Computed values

amorphous phase of In-Ga-Zn-O with 4:2:3 cation stoichiometry, Ga atom (neighbours O at 1.88 and 1.90 Å; H at 1.62 Å; nearest metal Zn at 3.07 Å; 1.62 Å from the defect) with the most spin in its sphere at an O vacancy with one H 2.8 Å away (charge 0; as H on metal; the missing O was bonded to 2 In and 1 Ga; the metals nearest to the vacant site are Ga at 1.8 Å, Ga at 2.3 Å, In at 2.4 Å, Zn at 2.5 Å and In at 2.9 Å); DFT-r2SCAN (remark: a learned potential made the glass; it may ionize in a larger cell; this form is never the stable one in HSE06); site-projected s spin magnetisation (PAW sphere) 0.126 electrons; p-orbital spin population in the atom's PAW sphere 0.127 electrons; on-site d spin population (PAW sphere) 0.000 electrons
gas-phase ligand exchange between Ti(C2H5)F3 and Zn(C2H5)2 to form Ti(C2H5)2F2 and Zn(C2H5)F; ωB97X-D3(BJ); Ti–F bond distance (reacting bond, first reactant) 1.76 Å; Mayer bond order of the reacting Ti-F bond in the first reactant 0.95; Hirshfeld charge of Ti in the first reactant 0.71 e; Zn–C interatomic distance for the bond undergoing reaction in the second reactant 1.96 Å; Mayer bond order of the reacting Zn-C bond in the second reactant 0.97; Hirshfeld partial charge on the Zn atom of the second reactant 0.48 e
adsorbate-free rutile-type TiO2(110), ordered monolayer of the alcohol C8H18O (R-OH → RO* + H*, R = octyl, H* on a surface anion), 1-molecule cell, 2.61 molecules/nm²; rev-vdW-DF2 (remark: this kind of calculation missed its lab check; sensitive to the slab's thickness; such changes were mostly too negative); coating-induced work function change Δφ from the vacuum level shift under flat-band conditions -1.35 eV
GaN, Be–vacancy complex (Be_Ga–V_N), charge +2, Cs symmetry, local vibrational mode: the 4th highest of 5, in a phonon gap; DFT-r2SCAN; KE(N)/KE(mode) for N at 1.69 Å from defect Be (higher ratio of 2 such atoms) 0.27; kinetic energy distribution (KED) fraction for the more weakly contributing of 2 N atoms located 1.69 Å from the defect Be 0.26; kinetic energy distribution (KED) fraction for the Be atom in the defect 0.20; mode kinetic energy fraction on N at 1.71 Å from the defect's Be 0.03